formula; system; theory; remark; result
α-cristobalite SiO2(101) with 4.9 single silanols per nm²; "N atom (in C16H41N4Nb; bonded to 2 C and Nb) of reacted Nb(NtBu)(NEt2)3 (turned into C16H41N4Nb (with H2 from the slab, on O)), coverage 0.61 per nm²"; r2SCAN ΔSCF on r2SCAN+rVV10 geometries; "its lab check passed, but had no case like this; other products may be lower"; N 1s XPS binding energy referred to the vacuum level of the surface before adsorption and calibrated to a single measured peak 403.81 eV
SiH₃N(CH₃)₂ adsorbate on TaSi₂(10-12), Si-terminated; -; rev-vdW-DF2; some starts fell apart, so it may be short-lived; "minimum adsorbate–surface N–Si distance 1.98 Å; shortest bond from adsorbate Si to surface Si 2.57 Å; minimum adsorbate–surface Si–Ta distance 2.61 Å; minimum adsorbate–surface H–Ta distance 1.88 Å; adsorbate C–N bond length 1.48 Å; adsorbate N–Si bond length 1.90 Å"